scalar-relativistic r2SCAN run on free pair of neutral hafnium and mercury atoms, lowest electronic state found, spin-unrestricted finished: expectation value of S² at a separation of 1 Å = 6.01, expectation value of S² at a separation of 1.1 Å = 6.01, expectation value of S² at a separation of 1.2 Å = 6.01, expectation value of S² at a separation of 1.3 Å = 6.01, expectation value of S² at a separation of 1.4 Å = 6.01, expectation value of S² at a separation of 1.5 Å = 6.01
scalar-relativistic r2SCAN run on free pair of neutral lutetium and mercury atoms, lowest electronic state found, spin-unrestricted finished: expectation value of S² at a separation of 1 Å = 3.76, expectation value of S² at a separation of 1.1 Å = 3.76, expectation value of S² at a separation of 1.2 Å = 3.76, expectation value of S² at a separation of 1.3 Å = 3.76, expectation value of S² at a separation of 1.4 Å = 3.76, expectation value of S² at a separation of 1.5 Å = 3.76
scalar-relativistic r2SCAN run on free pair of neutral osmium and thallium atoms, lowest electronic state found, spin-unrestricted finished: expectation value of S² at a separation of 0.45 Å = 1.77, expectation value of S² at a separation of 0.5 Å = 0.75, expectation value of S² at a separation of 0.6 Å = 0.75, expectation value of S² at a separation of 0.7 Å = 0.76, expectation value of S² at a separation of 0.8 Å = 0.76, expectation value of S² at a separation of 0.9 Å = 0.76